vdW-DF-cx predicts that Cd2Zn2Pt4La3 [Imm2] (remark: doubtful: it includes the strain energy of another functional's geometry) has an energy of mixing ΔE_mix (reference states: La3Pt4Zn4 and La3Pt4Cd4, both in space group Immm) of 14.20 meV per atom.